With r2SCAN+rVV10, we obtain for Al15.1Sn11.3In7.5Ga3.8O62.3 glass (remark: a learned potential made the glass) a Cahill minimum lattice thermal conductivity at 300 K of 1.1 W m-1 K-1, a high-temperature k_min from the Cahill model of 1.3 W m-1 K-1, a compressional wave velocity of 5.96 km s⁻¹ and a shear wave speed of 3.13 km s⁻¹.